DFT results

monoclinic CdCN2 (C2/m) by DFT (PBEsol) → shear modulus (VRH average) 24.26 GPa, VRH-averaged elastic modulus E 67.24 GPa, VRH Poisson's ratio 0.386, polycrystalline longitudinal elastic wave velocity vl 5.202 km s⁻¹, transverse acoustic velocity vT in polycrystalline form 2.241 km s⁻¹, Debye temperature from elastic constants 319.8 K
rhombohedral NaLaLi2Cl6 (R3) by PET-OMAD-S (machine-learned potential) → shear modulus (VRH average) 17.86 GPa, VRH-averaged elastic modulus E 43.69 GPa, elastic stiffness constant C11 47.82 GPa, elastic stiffness constant C12 21.61 GPa, elastic stiffness constant C13 7.05 GPa, elastic stiffness constant C33 69.67 GPa